DD-r2SCAN gives magnesium at the hafnium position in monoclinic hafnium dioxide (global-minimum configuration found for each charge state) (remark: not checked against measurements) a minimum principal component of the elastic dipole tensor for q = 0 (positive = expansive) of -6.0 eV, a middle principal value of the elastic dipole tensor Pij at q = 0 (positive = expands the crystal) of -0.8 eV and a P1 in the 0 charge state (elastic dipole principal values ordered P1 ≥ P2 ≥ P3, positive for dilatation of the crystal) of 5.8 eV.
DD-r2SCAN gives interstitial Ir in 4H-SiC (space group P63mc) (in its lowest form at each charge) (remark: not checked against measurements) a lowest eigenvalue of the elastic dipole tensor in charge state -1, with the Fermi level at the VBM (positive for lattice expansion) of 20.9 eV, a P2 (principal elastic dipole components ordered P1 ≤ P2 ≤ P3, positive = expansive), q = -1, EF = E_VBM of 26.7 eV and a largest principal elastic dipole component, q = -1, Fermi level referenced to and set at the VBM (positive sign for lattice dilation) of 40.9 eV.